DFT results

Formula  Theory  Result
substitutional Ga on Si site 5 (7 Ti and 1 Si neighbors) in the film of the amorphous Ti$_{0.50}$Si$_{0.50}$/Si contact (sample 9)  r2SCAN (VASP, relaxed)  segregation energy from the bulk -0.589 eV; shift of the electron barrier 0.00384 eV; volume added by the dopant 1.68 Å³
Se substituting for Si in the amorphous Ti$_{0.50}$(Si,Ge)0.50 film of a contact to Si$_{0.5}$Ge$_{0.5}$ (sample 4, site 2, 5 Ti and 2 Si neighbors)  r2SCAN (VASP, relaxed)  segregation energy from the bulk -1.78 eV; shift of the electron barrier 0.120 eV; volume added by the dopant 9.69 Å³
P for Si in plane 1 (site 4, with 2 Ti and 3 Ge as neighbours) at a contact of amorphous Ti0.62(Si,Ge)0.38 on Si0.5Ge0.5, sample 1  r2SCAN (VASP, relaxed)  segregation energy from the bulk -1.11 eV; shift of the electron barrier -0.181 eV; volume added by the dopant -0.688 Å³
S for Si in plane 1 (site 1, with 2 Ti, 2 Ge and 1 Si as neighbours) at a contact of amorphous Ti0.50(Si,Ge)0.50 on Si0.5Ge0.5, sample 10  HSE06+SOC  segregation energy from the bulk -2.98 eV; shift of the electron barrier -0.0346 eV
Sb_i in the a-Ti$_{0.50}$(Si,Ge)0.50 layer of a contact to Si$_{0.5}$Ge$_{0.5}$ (site 3, coordination 6 Ti + 4 Ge + 1 Si, sample 16)  PET-MAD (a learned potential, unrelaxed)  segregation energy from the bulk 11.7 eV
substitutional In on Si site 4 (2 Ti and 3 Si neighbors) in layer 2 of the a-Ti$_{0.50}$Si$_{0.50}$/Si interface (sample 23)  PET-MAD (a learned potential, unrelaxed)  segregation energy from the bulk -1.23 eV
substitutional Ga on Ge site 11 (5 Ti, 2 Ge and 1 Si neighbors) in the amorphous Ti$_{0.50}$(Si,Ge)0.50 contact film on Si$_{0.5}$Ge$_{0.5}$ (sample 11)  HSE06+SOC  segregation energy from the bulk -0.708 eV; shift of the electron barrier 0.0193 eV
substitutional Se on Si site 13 (6 Ti and 1 Si neighbors) in the film of the amorphous Ti$_{0.50}$Si$_{0.50}$/Si contact (sample 8)  PET-MAD (a learned potential, unrelaxed)  segregation energy from the bulk -1.89 eV
a-Ti$_{0.50}$(Si,Ge)0.50/Si$_{0.5}$Ge$_{0.5}$ contact sample 17 with As incorporated on Ge site 3 (layer 1, neighbouring atoms: 1 Ti, 2 Ge, 2 Si)  PET-MAD (a learned potential, unrelaxed)  segregation energy from the bulk -0.258 eV
B for Si in plane 5 (site 1, with 4 Si as neighbours) at a contact of amorphous Ti0.50Si0.50 on Si, sample 23  r2SCAN (VASP, relaxed)  segregation energy from the bulk -0.313 eV; shift of the electron barrier 0.866 eV; volume added by the dopant -11.3 Å³
In substituting for Ge in the amorphous Ti$_{0.50}$(Si,Ge)0.50 contact film on Si$_{0.5}$Ge$_{0.5}$ (site 11 with 4 Ti, 2 Ge and 1 Si neighbors, wide sample 4)  HSE06+SOC  segregation energy from the bulk -1.01 eV; shift of the electron barrier 0.0204 eV
C in a void of the film (site 1, with no as neighbours) at a contact of amorphous Ti0.50Si0.50 on Si, sample 12  r2SCAN (VASP, relaxed)  segregation energy from the bulk -0.719 eV; shift of the electron barrier -0.0585 eV; volume added by the dopant 9.40 Å³